First-principles data

Q: What does r2SCAN meta-GGA give for tetragonal Pd4Sr2P3 (I-4m2)?
A: The ΔHf is -0.97 eV atom⁻¹.

Q: What does r²SCAN+rVV10 give for triclinic C8H8AgN3O3 (P-1)?
A: The ΔHf is -0.24 eV atom⁻¹.

Task: estimate the r2SCAN meta-GGA result for monoclinic Zn2IrBa2 (C2/m).
Answer: ΔHf -0.27 eV atom⁻¹

Q: What does r²SCAN+U give for tetragonal Mo2PaCaO8 (I-4)?
A: The ΔHf is -2.79 eV atom⁻¹.

Q: What does r2SCAN meta-GGA give for La3Pt4As4 (Immm)?
A: The ΔHf is -1.20 eV atom⁻¹.

Q: What does r2SCAN meta-GGA give for orthorhombic CdLiPO4 (Pna21)?
A: The ΔHf is -2.25 eV atom⁻¹.

Task: estimate the r2SCAN meta-GGA result for orthorhombic W2CeBaN6 (Amm2).
Answer: ΔHf -1.04 eV atom⁻¹

Task: estimate the r2SCAN meta-GGA result for tetragonal Hf4ScN4 (I4/m).
Answer: ΔHf -1.75 eV atom⁻¹

Q: What does r²SCAN+rVV10 give for triclinic C2H10N12O (P-1)?
A: The ΔHf is -0.01 eV atom⁻¹.

Task: estimate the r2SCAN meta-GGA result for cubic AlAu2Zr3 (Fd-3m).
Answer: ΔHf -0.52 eV atom⁻¹

Task: estimate the r2SCAN meta-GGA result for Na2ThGeS4 (P2/m).
Answer: ΔHf -1.44 eV atom⁻¹

Task: estimate the r2SCAN meta-GGA result for monoclinic Ga4Au2Zr3 (C2/m).
Answer: ΔHf -0.62 eV atom⁻¹

Task: estimate the r²SCAN+rVV10 result for orthorhombic Na2KP (Pmmn).
Answer: ΔHf -0.41 eV atom⁻¹

Q: What does r²SCAN+rVV10 give for orthorhombic GeSbSe (Pnna)?
A: The ΔHf is -0.15 eV atom⁻¹.

Q: What does r2SCAN meta-GGA give for orthorhombic MgLaH5 (Cmcm)?
A: The ΔHf is -0.48 eV atom⁻¹.

Task: estimate the r2SCAN meta-GGA result for cubic AuAg2Mg (F-43m).
Answer: ΔHf -0.24 eV atom⁻¹

Task: estimate the r2SCAN meta-GGA result for monoclinic Ra2N2H (C2/c).
Answer: ΔHf -0.50 eV atom⁻¹

Q: What does r2SCAN meta-GGA give for orthorhombic Ga4AuSr (Cmcm)?
A: The ΔHf is -0.39 eV atom⁻¹.

Task: estimate the r²SCAN+rVV10 result for monoclinic C14H14AgN5O2 (P2/c).
Answer: ΔHf 0.00 eV atom⁻¹

Q: What does r2SCAN meta-GGA give for rhombohedral TaOs3Rb2O12 (R-3m)?
A: The ΔHf is -1.70 eV atom⁻¹.

Q: What does r2SCAN meta-GGA give for tetragonal Cu6YSi2 (P4/mmm)?
A: The ΔHf is -0.31 eV atom⁻¹.

Task: estimate the r2SCAN meta-GGA result for orthorhombic AlNi2Mg2 (Immm).
Answer: ΔHf -0.27 eV atom⁻¹

Task: estimate the r2SCAN meta-GGA result for trigonal MnMg2YH8 (P-3m1).
Answer: ΔHf -0.40 eV atom⁻¹

Task: estimate the r²SCAN+rVV10 result for Ag6InCl12 (R-3).
Answer: ΔHf -0.79 eV atom⁻¹